Calculated properties

Q: What does mBEEF give for CdIn2HfO6 (space group P-6m2)?
A: The volume is 14.1 Å³/atom.

Q: What does HSE06 give for NaSmSe2 (space group R-3m)?
A: The calculated band gap is 0.00 eV.

Q: What does optB88-vdW give for trigonal Co2 Mo4 Ta3 (space group P-3m1) (remark: doubtful: it includes the strain energy of another functional's geometry)?
A: The formation energy is 0.14 eV/atom.

Q: What does r2SCAN give for IrPt (space group I41/amd)?
A: The density is 21.86 g/cm³, the mean distance to the nearest neighbour is 2.748 Å, the lattice constant a is 3.887 Å, the lattice constant c is 7.790 Å and the mean distance from the Pt site to its 12 nearest neighbours is 2.750 Å.

Q: What does PET-OMat-S (machine-learned potential) give for tetragonal Bi1 La4 S7 (space group P-4m2) (under 4 GPa)?
A: The volume is 22.9 Å³/atom.

Task: estimate the MS-PBEl result for MgZr3C (space group Pm-3m).
Answer: reflectance at 589 nm 48.36 %, refractive index at 589 nm 3.751, extinction coefficient at 589 nm 2.546, refractive index at 193 nm 1.635 and extinction coefficient at 193 nm 2.159

Task: estimate the PBEsol result for monoclinic Mn1 O4 Zr1 (space group P2_1/c) (under 3 GPa).
Answer: hole mass (harmonic mean over directions) 2.345 m_e and largest spin moment on one atom 2.602 μB

Q: What does PBEsol give for tetragonal Ag2 Ca1 Cu1 F8 (space group I-4)?
A: The magnetic moment is 0.04 μB/atom.